Calculated properties

## monoclinic Tl₅AcSe₄ in C2/m
r2SCAN+rVV10 results
energy above hull (E_hull): 31 meV per atom
atomisation energy per atom: 3.53 eV atom⁻¹
D_calc: 8.05 g/cc
ΔH_f (incl. SOC): -0.835 eV atom⁻¹

## orthorhombic Pb₁₅TiO₁₇ in Pmm2
r2SCAN+rVV10 results
bulk modulus divided by modulus of rigidity: 1.80
P-wave velocity V_P: 2.72 km s⁻¹
transverse sound velocity: 1.54 km s⁻¹
average sound velocity: 1.71 km s⁻¹
characteristic Debye temperature Θ: 192 K
minimum phonon thermal conductivity: 0.46 W/m·K